Simulation summary

[DFT-PBEsol] tetragonal NbNi₂Si₂ [I4/mmm, No. 139], cobalt dopant on a nickel site, substitution level 1/10: substitution energy = 0.19 eV
[rVV10] Ti2WMoSe8 [Imm2], As substituting for Se (site 3 of 4), 1 in 16: substitution energy = 1.68 eV